According to GGA-PBE, GeSiO$_4$ [Cmmm, orthorhombic] has a m$_h$* (harmonic average over directions) of 1.284 m0.